Formula	Symmetry	System	Functional	Remark	Result
amorphous InZnO_x (In/Zn = 2/1)	-	In atom (bonded to 5 O; to 6 O without the defect; 2.42 Å from the defect) at an O vacancy holding two H (charge +2; as one H on metal and a hydroxyl; the missing O was bonded to 4 In; nearest metals In at 1.9 Å, In at 2.4 Å, In at 2.5 Å, In at 2.9 Å and Zn at 3.5 Å)	r2SCAN	not checked against measurements; a learned potential made the glass; without the cell's charged background, about 0.2 eV higher per unit of positive charge; with the core hole its sign may differ	initial-state indium 1s core-electron binding energy minus its mean value in the film without defects 0.32 eV; In 1s binding energy shift without final-state effects, relative to the same atom in the absence of the defect 0.48 eV
pristine anatase TiO2(101)	-	surface Ti atom (bonded to 5 O, and to F of the adsorbate; 0.7 Å below the adsorbate-free surface's top heavy atom; one of 2 alike) beside intact adsorbed MoF6, adsorption density 0.86 nm⁻²	r2SCAN+rVV10	at best metastable, as a reacted form is lower	shortest Ti–O bond 1.82 Å; largest bond length d(Ti–O) 2.11 Å; distance from surface Ti to the bonded F atom of the adsorbate 2.06 Å
InGaZnO4 (R3m) with Pb on 25% of the Zn sites (3.1×10²¹ cm⁻³)	-	crystal with Ga and Zn in separate layers, periodic array of neutral dopants, at the undoped r2SCAN lattice, site symmetry m, no spin-orbit coupling	r2SCAN	not checked against measurements; the host is distorted throughout the cell	computed mean in-gap impurity-band position ⟨E_IB⟩ − E_VBM 1.58 eV; computed minimum energy E_min of the impurity-derived gap states (vs. VBM) 0.76 eV; computed upper edge of the in-gap impurity band relative to the VBM 1.80 eV; electron occupancy of the impurity band in the bandgap 100 %; degree of localisation on Pb of the impurity band in the gap 29 %; proportion of the impurity-induced gap states on the lead atom's nearest neighbours 54 %
zincblende ZnSe	-	P incorporated on the Se sublattice, net spin moment: 0 μB for charge +1, 1 μB for charge 0	HISS	-	ΔQ (+1/0) 12.89 amu^½ Å; largest atom displacement on changing charge state, +1/0 0.83 Å
reaction 3/2 ScCp2Cl(g) + SiH4(g) → ScSi(s) + 1/2 ScCl3(g) + 3 CpH(g) + 1/2 H2(g)	-	-	ωB97M-V with measured sublimation enthalpies and rev-vdW-DF2's formation energy of the solid	this method missed its lab check	ΔH_rxn(298 K) 2.60 eV
clean Co(0001)	-	O atom (bonded to 3 Co of the surface) of reacted SOCl2 (split into S (on Co), O (on Co) and 2 × Cl (on Co)), adsorption density 1.19 nm⁻²	r2SCAN on r2SCAN+rVV10 geometries	other products may be lower	net Bader charge of the oxygen atom in the ground state -0.96 e; Bader charge on O in the core-hole state, including the charge of the hole -0.70 e; ground-state spin moment localized on O 0.21 μ_B; spin moment on the oxygen atom in the core-hole final state 0.10 μ_B; Bader electrons gained by the adsorbate upon core-hole creation (overestimates the charge transfer) 0.77
near-interface In_Hf in an a-HfO2/a-InGa3Zn2O8 stack	-	2.2 Å from interface 2 in a-HfO2, coordinated by 6 O	HISS	one site in one model; a metastable level in HSE06; the same calculation in HSE06 missed its lab check	(0/-1) charge transition level above the a-InGa3Zn2O8 VBM 1.43 eV
amorphous-phase Zr2Al2O7	-	reaction Zr-O + H2 → Zr-H + H-O of one molecule with one Zr-O bond, for one 2.16 Å bond chosen as representative, with 6 O around the Zr under attack and 1 Al plus 2 Zr around the leaving O, at 117° and 125° to the bond	r2SCAN on r2SCAN+rVV10 geometries	not checked against measurements; a learned potential made the glass; the search is unsure in glasses with a metal	energy of the molecular precursor state relative to the gas-phase molecule plus the empty glass 0.96 eV
aqueous HF/H3O⁺ cleavage of the B-N bond of the B(NH2)2-NHB(NH2)2 cluster, a model of boron nitride	-	3 more waters included explicitly, 1 mol dm⁻³ etchant with its components already associated, proceeds associatively	LC-ωPBE-D3(BJ)/SMD//B3LYP-D4	this method missed its lab check; probably overstates the barrier, as another protonated group would leave first	Gibbs free energy barrier at 25 °C (largest rise from the reactants or any preceding minimum) 82.9 kJ/mol; log10 of the per-bond transition state theory rate in s⁻¹ at 25 °C with 1 M preformed etchant complex -1.7
O vacancy with added NH near the interface of SiO2 on the polar faces of 4H-SiC	-	0.7 Å from interface 2 on the amorphous SiO2 side, C-face (000-1) 4H-SiC/SiO2 interface	HISS	one site in one model; not checked against measurements	passivation reaction energy (negative if exothermic) exchanging atoms with N2 molecules and H2 molecules (Fermi level at mid-gap of 4H-SiC) -1.69 eV; passivation reaction energy (negative if exothermic) from NH3, releasing H2 (Fermi level at mid-gap of 4H-SiC) -0.47 eV
rhombohedral Bi2Se3	-	In incorporated on the Bi sublattice, μ_i = μ_i(pure element) for every species	r2SCAN+rVV10 with HSE06 band edges	not checked against measurements	E_form (E_F at midgap) -0.47 eV; favored charge state for the Fermi level at the gap center 0.00 e
amorphous multicomponent oxide with In, Ga and Zn cations in a mole ratio of 3:2:1	-	mean spectrum of 8 random O atoms, quenched structure 4, no defects, broadening of 1 eV, energy axis shifted so the ZnO peak matches experiment	r2SCAN with half a core hole	such values missed their lab check; a learned potential made the glass	O K-edge XANES onset energy at σ = 0.25 Mb 531.90 eV; normalized first moment of the O K-edge XAS spectrum over 528–548 eV 538.79 eV; 1st peak energy in O K-XANES (of 2 peaks) 534.5 eV; O K-edge photoabsorption peak location (no. 2 of 2) 536.4 eV
amorphous In-Ga-Zn oxide (In:Ga:Zn = 3:1:2)	-	O atom (neighbours Ga at 1.89 Å (which has 4 O), Zn at 1.95 Å (4 O), Ga at 1.95 Å (5 O); 2.87 Å from the defect) at an O vacancy (charge +2; the missing O was bonded to 1 In, 1 Ga and 2 Zn; nearest metals Zn at 2.6 Å, Zn at 2.9 Å, Ga at 3.1 Å, In at 3.1 Å and In at 3.4 Å), 1 eV broadening, energy scale calibrated to ZnO's measured peak	r2SCAN with half a core hole	not checked against measurements; a learned potential made the glass; includes a lasting rearrangement of the glass	O K-edge XAS peak cross-section (1st of 2 peaks) 1.25 Mb; absolute height of the 2nd of 2 peaks in the oxygen K-edge absorption spectrum 0.46 Mb
HfO2/SiO2 gate stack on Si0.75Ge0.25(001) biaxially strained to Si	-	Si atom (bonded to 1 O at 1.63 Å, 1 S at 1.99 Å and 2 Ge at 2.45 to 2.46 Å; bonded to the added S; 0.1 Å into the Si0.75Ge0.25 from the Si0.75Ge0.25/SiO2 interface at the channel's lower face) at a Si dangling bond (backed by two Ge and one O) with added S (charge 0; spin moment 1 μB; 0.8 Å into the amorphous SiO2 from the Si0.75Ge0.25/SiO2 interface at the channel's lower face) in a stack	PBEsol ΔSCF on HSE06 geometries	atoms' shifts narrowly missed their lab check; one small model of the interface; the alloy is an ordered stand-in; includes a move of the unpaired electrons, which photoemission may not show; the frozen core made Si's shifts 12% too large in test molecules	final-state contribution to the Si 2p binding-energy shift relative to the mean line inside defect-free Si0.75Ge0.25 0.13 eV
luzonite-type Ga0.75Al0.25As	-	Cr interstitial defect, alloy with an ordered atomic arrangement	r2SCAN	-	nearest-neighbour Cr–As distance, charge state +1 2.53 Å
clean Ru(0001)	-	C atom (bonded to O and 3 C; one of 4 alike) of intact adsorbed Hf(OtBu)4, adsorption density 0.63 nm⁻²	r2SCAN+rVV10	-	interatomic distance between bonded C and O atoms 1.44 Å; smallest bond length d(C–C) 1.52 Å; longest C–C bond 1.53 Å; height above the topmost non-hydrogen atom of the adsorbate-free surface 3.2 Å
niobium silicide (NbSi2)	P6_222	C40 phase, under uniaxial tensile stress along [10-10]	PBEsol	-	true stress at 1% elongation 3.34 GPa; true stress at 2.5% elongation 7.84 GPa; true stress at 5% elongation 14.1 GPa; true stress at 7.5% elongation 19.0 GPa; true stress at 10% elongation 22.7 GPa; true stress at 12.5% elongation 25.1 GPa
amorphous multicomponent oxide with In, Ga and Zn cations in a mole ratio of 1:3:2	-	Zn atom (bonded to 3 O at 1.83 to 1.99 Å), no defects, quench #8	LAK on r2SCAN geometries	such values missed their lab check; a learned potential made the glass	⁶⁷Zn NQCC (C_Q) 48.1 MHz
zinc-blende CdTe	F-43m	vacancy of Cd next to a vacancy of Te, charge 0	r2SCAN	such values missed their lab check, which had only other elements	initial-state E_B(defective) − E_B(pristine) for Te 3d, averaged over 3 atoms 3.3 Å from the defect center -0.53 eV; initial-state E_B(defective) − E_B(pristine) for Cd 3d, averaged over 3 atoms 4.2 Å from the defect center 0.45 eV; initial-state E_B(defective) − E_B(pristine) for Cd 3d, averaged over 6 atoms 4.8 Å from the defect center -0.17 eV; initial-state E_B(defective) − E_B(pristine) for Cd 3d, averaged over 3 atoms 5.7 Å from the defect center -0.26 eV; initial-state ΔBE(Te 3d) vs. defect-free crystal (single atom at r = 5.9 Å from defect center) 0.24 eV
bare C54-TiSi2(001)	-	intact adsorbed W(NtBu)2(NMe2)2, coverage 0.64 per nm²	r2SCAN on r2SCAN+rVV10 geometries	the thin slab distorts; the surface is metastable, as it has a lower form; partly dissociated, with a bond stretched by over 18%; a bond of the surface opens	work function (WF) of the surface with the adsorbed species 3.51 eV
amorphous multicomponent oxide with In, Ga and Zn cations in a mole ratio of 1:1:2	-	O atom (bonded to 2 In and 1 Ga; 2.69 Å from the defect) at an O vacancy holding one H (charge +1; as H on metal; the missing O was bonded to 2 In and 2 Zn; nearest metals Zn at 1.7 Å, In at 2.2 Å, In at 2.5 Å, Zn at 2.7 Å and Ga at 3.2 Å)	HSE06 on r2SCAN geometries	such values missed their lab check; a learned potential made the glass	¹⁷O quadrupolar coupling constant C_Q 5.11 MHz
the gas-phase dissociative electron attachment e⁻ + Hf(SiCl3)(NMe2)3 → Hf(NMe2)3 + SiCl3⁻	-	-	ωB97M-V//ωB97X-D3(BJ)	not checked against measurements	minimum energy thermochemically required for the reaction at 0 K 0.64 eV
alpha-Al2O3	R-3c	Ta incorporated on the Al sublattice, charge -1, spin 3/2, about C3 symmetry, nucleus: Ta with 6 O at 2.11 to 2.16 Å, part of the defect and with the most spin	DD-PBE0 on HSE06 geometries	-	net unpaired spin inside the atomic Voronoi polyhedron 2.063 electrons
ordered Mg0.5Zn0.5O	Pmc2_1	Pb incorporated on the Mg sublattice, ordered phase of the alloy, optimal growth conditions for incorporation, chemical potentials of 0 eV (Pb) and -3.45 eV (Mg) relative to their elemental references	r2SCAN with HSE06 band edges	the host itself is unstable; the chemical potentials are unsure; not checked against measurements	formation energy E_f of the defect with charge +1 for a Fermi level at the top of the valence band -0.88 eV; formation energy E_f of the defect with charge 0 for a Fermi level at the top of the valence band 1.08 eV; E_form (E_F at midgap) 1.05 eV
OH-covered a-InGaZnO4 with 6.9 OH sites per nm²	-	reaction O-H* + ZrCp(NMe2)3 → O-Zr(C5H5)(NMe2)2* + HNMe2 (first ligand exchange), 1.16 nm² surface cell	HSE06-D3(BJ)//r2SCAN+rVV10	not checked against measurements; one patch of a glass that a learned potential made	adsorption energy prior to reaction (negative values indicate binding) -2.55 eV; overall reaction energy ΔE (isolated reactants → isolated products) -1.66 eV; reaction energy from separated reactants to separated products at the most favorable site found -2.59 eV; pre-desorption reaction energy E_rxn (vs. separated reactants) -2.03 eV; desorption energy of the gas-phase product 0.37 eV
free-standing Hf0.5Zr0.5O2 slab (parent phase: non-polar orthorhombic Pbcn, orientation: (011), cation layers: 8)	-	2 H2O adsorbed on each side of the slab per 38 Å² cell, Hf and Zr on alternating planes, indexed to a 4.9 × 5.7 × 5.2 Å bulk cell	LDA on r2SCAN+rVV10 geometries	not checked against measurements; it may have no barrier to the lower form; only metastable	energy with respect to the bulk monoclinic (P21/c) phase and isolated H2O at 0 K 256.3 meV per cation
Al2O3 on As-terminated In0.5Ga0.5As(001)	-	added F atom (bonded to 1 Al at 1.74 Å; 0.1 Å into the amorphous Al2O3 from the interface) at an As dangling bond (backed by one Al, one Ga and one In) with added F (charge -1; spin moment 1 μB; 0.3 Å into the In0.5Ga0.5As from the interface) in a stack	HSE06 ΔSCF	atoms' shifts narrowly missed their lab check; one small model of the interface; the alloy is an ordered stand-in; the mean of any spin-split line; the passivant doesn't stay bonded at the defect; the defect has rebonded away from its first site	fluorine 1s core-electron binding energy (ref. In0.5Ga0.5As VBM, single-line experimental calibration) 683.80 eV
ZB InP	-	pair made of a vacancy on the P sublattice and S incorporated on the P sublattice, charge +1, spin 1/2, about C1 symmetry, nucleus: In with 4 P at 2.55 to 2.56 Å, 4.23 Å from the atom with the most spin	r2SCAN on HSE06 geometries	this charge is never the stable one	net unpaired spin inside the atomic Voronoi polyhedron 0.017 electrons
amorphous GaZnO_x (Ga/Zn = 1/5)	-	H atom (neighbours Ga at 1.61 Å (which has 3 O), Zn at 1.78 Å (4 O); nearest O at 2.60 and 2.65 Å) at an O vacancy holding one H (charge +1; as H on metal; the missing O was bonded to 1 Ga and 3 Zn; nearest metals Zn at 1.9 Å, Ga at 2.0 Å, Zn at 2.0 Å, Zn at 2.4 Å and Zn at 3.1 Å)	HSE06 on r2SCAN geometries	such values missed their lab check, which had only other elements; a learned potential made the glass	C_Q (e²qQ/h) of ²H 0.072 MHz; quadrupole asymmetry parameter η 0.34
monoclinic ZrO2	P21/c	Si on Zr's site next to interstitial O, charge +1, at a 3-fold site of O, C1 symmetry, local vibrational mode: the only one, mainly a stretch of O-O	RPBE at r2SCAN's lattice	its lab check passed, but had no case like this	ω_harm 1012 cm-1
amorphous In-Zn oxide (In:Zn = 1:5)	-	Zn atom (bonded to 4 O; 3.76 Å from the defect) at an O vacancy holding one H (charge +1; as H on metal; the missing O was bonded to 4 Zn; nearest metals Zn at 1.9 Å, Zn at 1.9 Å, Zn at 2.1 Å, Zn at 2.6 Å and Zn at 3.2 Å)	r2SCAN	such values missed their lab check; a learned potential made the glass	⁶⁷Zn NQCC (C_Q) 10.0 MHz; quadrupole asymmetry parameter η 0.16
the aqueous cleavage of the Al-Sb bond of AlCl2(H2O)-SbH2 (a cluster model of AlSb) by HF	-	3 further explicit waters, etchant at 1 mol/L, a path on which the metal first binds the new group	ωB97M-V/C-PCM//B3LYP-D4	this method missed its lab check; the change with temperature is unreliable; the metal has fewer neighbors than in many solids, so may react far more easily than its film; the metal may hold too few waters; ωB97M-V's barriers on metals are below measured ones	common logarithm of the transition-state theory (TST) rate per bond per second in 1 molar etchant at 80 °C 8.0